Simulation summary

formula  space group  measured  functional  shear elastic modulus [GPa]  Young's modulus [GPa]
Au7Mg  Fm-3m, no. 225  -  r²SCAN+rVV10  21  60
MoSr4O6  R-3c, no. 167  -  r²SCAN+rVV10  49  128
CdSiN2  Pna2_1, no. 33  -  r2SCAN  97  250
Bi4InSe5S2  C2/m  -  r²SCAN+rVV10  17  44
langasite-type CTGS  -  -  r²SCAN+rVV10  43  116
ordered Sn0.25Ge0.75  P-4m2, no. 115  -  r²SCAN+rVV10  43  105
MnZn2O4  Pbam, no. 55  -  r2SCAN  64  169
Y2TiN3  I4/mmm  -  r2SCAN  137  328
FeDy2C4  Ibam, no. 72  -  r2SCAN  70  184
Mg3TeO6 (magnesium orthotellurate)  R-3, no. 148  -  r2SCAN  77  194
SbTe  P-3m1, no. 164  -  r²SCAN+rVV10  22  53
Sn18MoHf36P17  P-3m1, no. 164  -  r2SCAN  29  80
D022-Ga3Ti  -  -  r2SCAN  84  203
MnCd8Hg3Te12  P1, no. 1  -  r²SCAN+rVV10  13  36
NbSc2B6  P6/mmm, no. 191  -  r2SCAN  239  533
Fe5Si  P-3m1  -  r²SCAN+rVV10  54  146
Sc5AsS4  Immm, no. 71  -  r²SCAN+rVV10  63  157
CdBe4Te5  I-4  -  r2SCAN  34  84
titanium dioxide(B)  -  TiO2 (phase not stated): Young's modulus = 282 GPa (ceramic, 298 K, extrapolated to zero porosity); TiO2 (rutile, P42/mnm): shear modulus = 109.48 GPa (single crystal, 298 K, Hill average from single-crystal constants, Brillouin scattering)  r2SCAN  67  182
SnCdGeAsP  P1, no. 1  -  r2SCAN  30  78
PbSb2O6-type strontium metaantimonate  -  -  r²SCAN+rVV10  52  133
FeCa2LiN2  P4_2/mnm, no. 136  -  r2SCAN  44  111
ordered Mg0.5Zn0.5Se0.5S0.5  P3m1, no. 156  -  r²SCAN+rVV10  23  61
TaNb6Ga  Pm-3  -  r2SCAN  71  187